SiO2 in non-crystalline form, reaction Si-O + H2O → Si-OH + H-O of one molecule with one Si-O bond, at one 1.65 Å bond picked for a low product, with the attacked Si bonded to 4 O, and the leaving O to 2 Si at an angle of 157° to the bond, in the product by r2SCAN+rVV10 (remark: a learned potential made the glass) → distance between the attacked Si and the leaving O 2.98 Å, Si···O separation of the attacked centre and the guest molecule's O 1.64 Å, distance between the O of the molecule and the transferred H 1.67 Å, distance between the leaving-group oxygen and the transferring hydrogen 0.98 Å